compound; space group; system; theory; lowest ω_opt(Γ) (< 0 if imaginary) [cm^-1]
BaCdBiF; P4/nmm, no. 129; -; GGA-PBE; 22.50
Pb4SnS2Te3; C2/m; -; LDA; -37.53
In2SeS; R3m, no. 160; +0.75% equibiaxial strain in (0001); PET-OMAD-S+D3(BJ) (machine-learned potential); 50.26
MoFeB8; C2/m, no. 12; -; PET-OMat-S (machine-learned potential); 204.1
ScPb2NbO6; Amm2, no. 38; -; MACE-MPA-0 (machine-learned potential); 42.47
HoOs2Sn2; I4/mmm, no. 139; -; MACE-MPA-0 (machine-learned potential); 30.51
RhAl3; Pm-3m; -1% uniaxial strain along [111]; GGA-PBEsol; 135.0
cinnabar-type HgTe; -; -; r²SCAN; 20.61